First-principles data

| Compound | Symmetry | System | Functional | Remark | Result |
|---|---|---|---|---|---|
| Ga3P4 | P1 | - | r²SCAN+rVV10 | - | V/N 20.0 A^3/atom |
| Ti3Fe3Ir3Ga2Ge | Imm2 | - | DFT (r2SCAN) | - | shear modulus 98 GPa; tensile modulus 253 GPa |
| Ga2RhV | P4/mmm | - | DFT (r2SCAN) | - | ρ_calc 8.70 g cm⁻³; signed distance to the hull of all other phases (positive above) 71 meV atom⁻¹; cohesive energy E_c 4.39 eV atom⁻¹; N(E_F) 0.71 per eV per atom |
| MoNbO6Sr2 | P4/mcc | - | hybrid DFT (HSE06) | - | computed bandgap 1.23 eV |
| Ag2Au3Ra | Cmmm | ISPIN = 1 | DFT (r2SCAN) | - | formation energy from the elements -0.37 eV atom⁻¹ |
| GaHfN | P3m1 | - | DFT (r2SCAN) | - | formation energy from the elements -1.13 eV atom⁻¹ |
| Co4Pt5Sb | P4/m | - | DFT (r2SCAN) | - | ρ_calc 15.41 g cm⁻³; signed distance to the hull of all other phases (positive above) 73 meV atom⁻¹; cohesive energy E_c 5.11 eV atom⁻¹; N(E_F) 0.55 per eV per atom |
| Mo6NiTe6 | C2/m | - | r²SCAN+rVV10 | - | magnetic energy difference ΔE = E_other − E_FM (lowest-energy other order) -18 meV per magnetic atom |
| La2V2Ge3 | Cmmm | - | DFT (r2SCAN) | - | net magnetization 0.00 Bohr magnetons per atom |
| CuN3Ti2 | R-3m | ISPIN = 1 | DFT (r2SCAN) | - | computed bandgap 0.99 eV |
| CoCsCu4F18Mg | Pmmm | - | r²SCAN+U | - | V/N 13.9 A^3/atom |
| Hf2NiO6Sr | I4/mmm | - | r²SCAN+U | - | formation energy from the elements -3.09 eV atom⁻¹ |
| Cu2O7Pb2 | Fd-3m | - | r²SCAN+U | - | formation energy from the elements -0.69 eV atom⁻¹ |
| As2Ba3Fe2O5Sc2 | I4/mmm | - | DFT (r2SCAN) | - | bulk modulus B 88 GPa |
| Lu2CuMnO5 | P-6m2 | - | r²SCAN+U | - | shear modulus 39 GPa; tensile modulus 107 GPa |
| Cu3O3Si | P1 | - | DFT (r2SCAN) | - | formation energy from the elements -1.43 eV atom⁻¹ |
| CuPSn | Pnma | - | r²SCAN+rVV10 | - | ρ_calc 6.16 g cm⁻³; signed distance to the hull of all other phases (positive above) 56 meV atom⁻¹; cohesive energy E_c 3.76 eV atom⁻¹; N(E_F) 0.04 per eV per atom |
| LuCuO3 | P212121 | - | r²SCAN+U | - | V/N 11.9 A^3/atom |
| Bi6Mg10MnTe2 | P3m1 | - | r²SCAN+rVV10 | - | net magnetization 0.00 Bohr magnetons per atom |
| GaSb2 | R-3m | - | r²SCAN+rVV10 | - | formation energy from the elements 0.08 eV atom⁻¹ |
| AlPO4 (aluminium orthophosphate) | Fddd | - | r²SCAN+rVV10 | - | net magnetization 0.00 Bohr magnetons per atom |
| Bi2Po2Sb2Te | R-3m | - | DFT (r2SCAN) | - | net magnetization 0.00 Bohr magnetons per atom |
| half-Heusler GeNiTi | - | (111) slab, ISPIN = 1 | DFT (r2SCAN) | - | surface energy per unit area 2.10 J/m^2 |
| CuP2PdV | Pmm2 | - | r²SCAN+rVV10 | the magnetic order is undecided | maximum magnetic moment on an individual atom 0.71 μ_B; magnetisation μ_0M 0.00 T; absolute value of the spin polarization at E_F 0.00 %; magnetic energy difference ΔE = E_other − E_FM (lowest-energy other order) -3 meV per magnetic atom |